Formula  System  Method  B–O–B valence angle [°]
h-BN  substitutional O on the N site neighboring a N antisite on the B site (O_N–N_B), at the measured lattice, charge +1, Cs symmetry, atom: the defect's O, with 2 B as neighbours  r2SCAN meta-GGA  123